Simulation summary

[r2SCAN+rVV10] S adsorbed on clean Rh(111), coverage 8.0 nm⁻², surface unit cell of 0.75 nm² (remark: r2SCAN+rVV10's magnetism here may be an artefact; this method missed its lab check on level shifts): E_vac − EF = 5.02 eV, change in surface work function compared with the surface before modification = -0.22 eV
[PBEsol on rescaled r2SCAN geometries] TiAl in P4/mmm, free-standing 1.83 nm thick (110) film, 13 atomic layers thick, Al-terminated on both sides, indices refer to the four-atom unit cell (remark: this method missed its lab check on elements' work functions): electron work function = 4.18 eV